{"formula": "In₄Se₃S₂", "sg": "C2/m", "xc": "MACE-MPA-0 (machine-learned potential)", "remark": "without LO-TO splitting", "highest optical phonon frequency at Γ [cm⁻¹]": 227}
{"formula": "ScGaO3", "sg": "R-3c", "xc": "GGA-PBEsol", "min. optical phonon freq. at Γ (imag. as negative) [cm⁻¹]": -241.6, "mean electronic dielectric constant ε∞": 4.981, "n∞ (orientational average)": 2.232, "birefringence n∥ − n⊥ relative to the optic axis": -0.132}